Computed values

* Mg1 Zn2 (space group C2/c): DFT (LDA) density of states within about 0.2 eV of the Fermi energy 0.263 states/eV per atom
* Ba2 Bi1 N4 V1 (space group P4mm), under 4 GPa: DFT-r2SCAN density of states within about 0.2 eV of the Fermi energy 0.161 states/eV per atom
* Pt1 Y2 Zn1 (space group P4/mmm), cell parameters taken from Y₂NiZn: AM05 density of states within about 0.2 eV of the Fermi energy 0.635 states/eV per atom, mean carrier speed at the Fermi energy 4.145 10⁵ m/s
* Ca1 Co1 Cu1 Si2 (space group I-4m2): DFT-r2SCAN (remark: doubtful: a missing or small moment may come from starting with too little spin, or none) density of states within about 0.2 eV of the Fermi energy 0.609 states/eV per atom, modulus of rigidity (Hill average) 62.41 GPa, Hill-averaged Young's modulus 157.9 GPa, c11 202.3 GPa, c12 51.05 GPa, c13 79.57 GPa
* Bi1 Sb3 Y4 (space group Cmmm): DFT (LDA) density of states within about 0.2 eV of the Fermi energy 0.142 states/eV per atom
* Mg1 Zn1 Zr1 (space group P4/nmm), cell parameters taken from MgZrAg: DFT (LDA) density of states within about 0.2 eV of the Fermi energy 0.712 states/eV per atom
* Lu2 O2 Sc1 (space group I4/mmm), cell parameters taken from Lu₂BiO₂: HSEsol density of states within about 0.2 eV of the Fermi energy 0.837 states/eV per atom
* ordered LuTe₀.₅S₀.₅ (space group R-3m): DFT (LDA) density of states within about 0.2 eV of the Fermi energy 0.343 states/eV per atom, mean carrier speed at the Fermi energy 3.989 10⁵ m/s
* Ni4 Sc3 Zn2 (space group C2/m): DFT-r2SCAN density of states within about 0.2 eV of the Fermi energy 0.536 states/eV per atom
* NbCd3 (space group Pm-3m): DFT (LDA) density of states within about 0.2 eV of the Fermi energy 0.441 states/eV per atom, mean carrier speed at the Fermi energy 4.633 10⁵ m/s
* LuCo2Ga2 (space group I4/mmm): AM05 density of states within about 0.2 eV of the Fermi energy 0.540 states/eV per atom
* AuSn4InSb4 (space group P2), -1.5% uniaxial strain along [001]: DFT-PBEsol (remark: doubtful) density of states within about 0.2 eV of the Fermi energy 0.490 states/eV per atom